Computed values

We ran r2SCAN on a free-standing 1.91 nm thick (001) film of RhSi in Pnma (24 atomic layers, both faces Si-terminated and cut 0.93 Å above the next Rh layer, 300 K, current along [010], by projection on atomic spheres) and found that its share of the ballistic conductance (layer 7 from the top, Rh) is 8.2 %, its share of the ballistic conductance (layer 8 from the top, Si) is 0.8 %, its share of the ballistic conductance (layer 9 from the top, Si) is 0.7 %, its share of the ballistic conductance (layer 10 from the top, Rh) is 5.9 %, its share of the ballistic conductance (layer 11 from the top, Rh) is 5.9 % and its share of the ballistic conductance (layer 12 from the top, Si) is 0.5 %.